Crystal; Case; Method; Remark; Result
methylated amorphous SiO2 with 2.8 × 10¹⁴ Si-CH3/cm² and 1.4 × 10¹⁴ OH/cm² (SiOCH model); reaction O-H* + AlHMe2 → O-AlHMe* + CH4 (AlHMe2 = hydridodimethylaluminium), 1.45 nm² periodic slab model; rev-vdW-DF2//r2SCAN+rVV10; "r2SCAN+rVV10 missed its lab check on barriers; one patch of a glass that a learned potential made; the slab may have a lower form"; "activation barrier from the adsorbed state 0.51 eV; saddle-point energy relative to the isolated reactants -0.49 eV"
Si(100)(2×1)-Cl, one Cl atop each dimer atom; "etch step Cl2(g) → Cl (held as an anion, near the surface but with no covalent bond to it) + Cl (on a further Si and a further Si), with the surface's Si-Si parted (the first reaction of Cl2 near the Si-Si back bond of (*Si)SiCl3; once the site has reacted with 2 Cl2), in-plane supercell area: 1.18 nm2"; rev-vdW-DF2//r2SCAN+rVV10; "r2SCAN+rVV10 missed its lab check on barriers; a higher saddle may lie on the way; another bond may react more easily; includes the strain of a crowded layer"; "activation energy from the adsorbed state 0.80 eV; ΔE_TS (relative to the separated reactants) 0.63 eV; backward reaction barrier 0.23 eV; effective barrier, defined as the largest rise from any state to a later state 0.80 eV"
otherwise H-covered Si(110); "reaction SiH2CH3* → SiH* + CH4(g) (elimination from an adsorbed fragment; the group's CH3 leaves with one of its own H atoms) at two bonded surface atoms (Ge-SiH2CH3 and Ge-H), 1.25 nm² cell"; ωB97M-V//r2SCAN+rVV10 with a CCSD(T) cluster correction; not checked against measurements; "E_act, measured from the start of the reaction coordinate 2.93 eV; E_a,rev (from adsorbed products) 1.08 eV"